Computed values

formula  symmetry  system  theory  remark  result
NbMo  C2/m  -  TASK  -  D(E) averaged from about 0.2 eV below to about 0.2 eV above E<sub>F</sub> 0.597 states/eV per atom
AgF6Fr2Ga  Fm-3m  +1.5% biaxial strain parallel to (111)  optB86b-vdW  -  mean atomic volume 18 Å3/atom
K<sub>2</sub>LiI<sub>2</sub>Br  Immm  -  PET-OMat-S (machine-learned potential)  -  bulk modulus B<sub>0</sub> 12 GPa
Ti3Ni2Ga  P4/mmm  -  HSE  -  D(E) averaged from about 0.4 eV below to about 0.4 eV above E<sub>F</sub> 0.667 states/eV per atom
HfZr<sub>2</sub>Ti<sub>6</sub>CN<sub>2</sub>  Cm  -  SCAN+rVV10  -  D(E) averaged from about 0.4 eV below to about 0.4 eV above E<sub>F</sub> 0.642 states/eV per atom; mixing energy relative to Zr<sub>3</sub>Ti<sub>6</sub>CN<sub>2</sub> and Hf<sub>3</sub>Ti<sub>6</sub>CN<sub>2</sub> in the C2/m structure -0.686 meV/atom
TiMnRhGe  F-43m  -  HISS  without LO-TO splitting  highest optical phonon frequency at Γ 299 1/cm
Ti<sub>2</sub>HfBi  P4/mmm  -  HSE12s  -  calculated bandgap energy 0.0 eV
NaScBi<sub>2</sub>O<sub>6</sub>  R3  -  r2SCAN+D3(BJ)-ATM  without LO-TO splitting  highest optical phonon frequency at Γ 570 1/cm